Simulation summary

formula	symmetry	case	method	remark	result
aluminium nitride	P6<sub>3</sub>mc	wurtzite-type, sheared along [1-100] on (0001) with the remaining stresses relaxed to zero	GGA-PBEsol	the same calculation in r2SCAN missed its lab check	τ<sub>ideal</sub> (true shear stress, first peak) 18.9 GPa
silicon(IV) oxide	P3<sub>1</sub>21	α-quartz phase, sheared on the (10-11) plane in the [-12-10] direction, remaining stresses relaxed to zero	r2SCAN meta-GGA	this method missed its lab check; the functionals may not fail in the same way; the indices depend on the axes' setting, which may be turned 180° about c from the usual one	τ<sub>ideal</sub> (true shear stress, first peak) 19.4 GPa; theoretical strength as a fraction of the shear modulus (τ<sub>th</sub>/μ) 0.336
Si	Fd-3m	in shear on (111) along [-1-12], other stresses relaxed	HSE06 on r2SCAN geometries	the same calculation in r2SCAN missed its lab check; a rough estimate, from a coarse k-mesh; in r2SCAN an instability sets in before the peak	ideal shear strength τ<sub>max</sub> (estimated at the strain where the r2SCAN stress peaks) 14.7 GPa
indium monophosphide	F-43m	under (111)[11-2] shear, all other stress components relaxed	GGA-PBEsol	the same calculation in r2SCAN missed its lab check	τ<sub>ideal</sub> (true shear stress, first peak) 3.98 GPa
Cu	Fm-3m	under a constant hydrostatic pressure of 4 GPa, in shear on (111) along [11-2], other stresses relaxed, stress and strain counted from the hydrostatic state	RPBE	not checked against measurements	τ<sub>ideal</sub> (true shear stress, first peak) 2.15 GPa; γ<sub>eng</sub> at τ<sub>peak</sub> 14 %
gallium mononitride	P6<sub>3</sub>mc	ordered alloy formed by replacing 1 out of every 6 Ga atoms with In, B4 parent lattice, cell formula Ga<sub>5</sub>InN<sub>6</sub>, cell symmetry P31m, total charge 0, shear plane (10-10), shear direction [-12-10], all other stresses zero	HSE06 on r2SCAN geometries	not checked against measurements; earlier instabilities weren't tested	ideal shear strength τ<sub>max</sub> (estimated at the strain where the r2SCAN stress peaks) 18.2 GPa
W	Im-3m	in shear on (123) along [11-1], other stresses relaxed	GGA-PBEsol	the same calculation in r2SCAN missed its lab check	τ<sub>ideal</sub> (true shear stress, first peak) 21.0 GPa
elemental tantalum	Im-3m	under (110)[1-10] shear, all other stress components relaxed	GGA-PBEsol	the same calculation in r2SCAN missed its lab check; the functionals may not fail in the same way	τ<sub>ideal</sub> (true shear stress, first peak) 11.3 GPa
lithium metaniobate	R3c	LiNbO<sub>3</sub>-type, (0001)[1-100] shear, other stress components relaxed	GGA-PBEsol	the same calculation in r2SCAN missed its lab check	τ<sub>ideal</sub> (true shear stress, first peak) 6.08 GPa